Task: estimate the LAK result for Al4Ni3 in R-3m, #166 (+6.75% [0001]/[1-100] shear strain).
Answer: mean density of states in a window of roughly ±0.2 eV centred on EF 0.540 states/eV per atom, ΔE vs. the undeformed cell 12.79 meV/atom and τ 4.782 GPa

Q: What does PBE give for ordered Hf0.75Ti0.25O2 in P-4m2, #115 (8 GPa)?
A: The calculated lowest direct band-gap energy E_dir is 2.353 eV.

Q: What does r2SCAN give for ordered Sc0.5In0.5N in P4/mmm, #123 (under uniaxial strain of +1% in the [001] direction)?
A: The average volume per atom is 12.1 A^3/atom.

Task: estimate the r2SCAN result for Al3As2Sb in P3m1, #156.
Answer: conduction-band effective mass 0.33 m₀